Simulation summary

According to PBEsol, Nb4W5 (P-3m1) (remark: doubtful) has a mean density of states in a window of roughly ±0.2 eV centred on E_F of 0.517 states/eV per atom.
At the optPBE-vdW level, ZrTi (P-3m1) (4 + 4 superlattice) shows a mean density of states in a window of roughly ±0.4 eV centred on E_F of 1.410 states/eV per atom.